Cs₂MgI₄ (I4/mmm) by r2SCAN → formation energy -1.7 eV/atom
ZrRhCuIn (F4̄3m) by PET-OMAD-S (machine-learned potential) → formation energy -0.5 eV/atom